Calculated properties

r²SCAN+rVV10 gives the reaction Mg-O + HCl → Mg-Cl + H-O of one molecule with one Mg-O bond in MgSiO3 in non-crystalline form (at one 1.92 Å bond picked as typical, with the attacked Mg bonded to 6 O, and the leaving O to 1 Si and 2 Mg at angles of 127° and 128° to the bond, before the molecule comes) (remark: a learned potential made the glass) a partial charge of the attacked magnesium from Bader analysis of 1.71 e and a Bader charge on the leaving O atom of -1.63 e.
DFT-PBEsol gives the band of the O-H stretch of OH bonded to two Hf (the lower in wavenumber of 2 such; one mode per cell) at the reacting site after the step O-HfCl3* + H2O → O-HfCl2(OH)* + HCl (earlier: HfCl4 binds at O-H and loses Cl as HCl) on OH-terminated amorphous HfO2 (6.7 OH nm⁻²) (A_cell = 1.2 nm²) (remark: not checked against measurements; one small patch, and a learned potential made the glass; the product may have lower forms) an IR intensity per cell with the field normal to the surface of 12 km/mol.
rev-vdW-DF2//r²SCAN+rVV10 predicts that the etch step (*N)2(*NH)SiH + HF(g) + H2O(g) → (*N)2(*NH)SiF + H2(g) + H2O(g) (HF replacing H, with H2O as the proton's relay) on β-Si3N4(0001) with 6.0 NH2 and 6.0 NH per nm² (1.50 nm² cell) (remark: not checked against measurements) has a pre-reaction coadsorption energy of the two molecules (negative values indicate binding) of -1.33 eV.
r²SCAN+rVV10 predicts that an In atom (bonded to 2 C, and to F of the surface) of intact adsorbed InMe3 on AlN(0001) surface with three F atoms per four surface Al atoms (surface coverage 1.00 nm⁻²) (remark: the slab has an unscreened polarization field; partly dissociated, with a bond stretched by over 18%; at best metastable, as a reacted form is lower; a bond of the surface opens) has a shortest In–C bond length of 2.11 Å, a length of the longest indium–carbon bond of 2.14 Å, an In–F bond length to the surface of 2.20 Å and a height along the surface normal, measured from the adsorbate-free slab's topmost heavy atom of 1.6 Å.
harmonic transition-state theory on RPBE//rev-vdW-DF2 gives the reaction Ir(CH2CHCHCH2)(Cp)* → Ir(cyclo[CCHCHCHCH])(CH2CHCHCH2)* + H* on Ir(211) precovered with 7.7 CO per nm² (lateral cell area: 1.82 nm²) (remark: may be too fast, as any rise to the separated fragments isn't counted) a log₁₀ of the reaction probability per gas-surface collision at 300 °C, without blocking by the layer of -21.9.
HISS gives a V_{Mg} center in rock-salt magnesium oxide (total magnetization (μB): 2 for q = 0, 1 for q = -1) (remark: such values missed their lab check) a PL band width W(0 K) for electron capture by the 0 state of 0.78 eV.
DFT-r2SCAN predicts that substitutional tungsten on an titanium site in a-Ru50Ti50 (mean of the per-site values) (remark: a learned potential made the glass) has a QTAIM charge of W of 0.37 e, a QTAIM atomic volume of W of 15.8 Å3, a magnetic moment on W of 0 μ_B and a NN distance around W of 2.50 Å.
binary-encounter-Bethe (BEB) theory on G0W0 levels//ωB97X-D3(BJ) predicts that gaseous Mg(NH2)(OtBu) (name: amido(tert-butoxo)magnesium) (remark: this method missed its lab check) has a maximum total electron-impact ionization cross section of 19.6 Å².
BEEF-vdW on rev-vdW-DF2 geometries gives an ordered monolayer of the phosphonic acid C4H11O3P (R-PO(OH)2 → RPO3H* + ½ H2, R = butyl) on bare Al(111) (3.63 molecules per nm², 1 per cell) (remark: not checked against measurements; a thicker slab binds a little more weakly) a per-molecule reaction energy ΔEr (from the uncoated surface and gaseous reactant, ΔEr < 0 favorable) of -2.44 eV.
r²SCAN with HSE06 band edges predicts that Cr on Al's site in Al8SbAs7 (space group F-43m) (an ordered alloy, on the 16e site with 3 As + 1 Sb neighbours at a mean 2.49 Å) (remark: this method missed its lab check) has a highest stable charge state of 1 e and a lowest stable charge state q of -1 e.
LAK on r²SCAN geometries gives an O atom (bonded to 1 In and 2 Ga; 3.41 Å from the defect) at interstitial H (charge -1; as H on metal; nearest metals Zn at 1.8 Å, In at 1.9 Å, Ga at 2.9 Å, Zn at 2.9 Å and In at 3.1 Å) in amorphous 1:4:1 indium-gallium-zinc oxide (remark: such values missed their lab check; a learned potential made the glass; usually not the lowest form at this charge) a ¹⁷O C_Q of 5.45 MHz.
ωB97M-V//r²SCAN+rVV10 predicts that the reaction Al* + F* + CH3OH(g) → Al(OCH3)* + HF(g) at a top Al atom (originally bonded to 3 F and 3 O) on F-terminated α-Al2O3(0001) (10.2 F/nm²) (after surface restructuring, in a cell of 1.37 nm²) (remark: not checked against measurements; the surface has many rebuilt forms, and lower ones may exist) has a reaction energy for uptake of the ligand of -0.58 eV.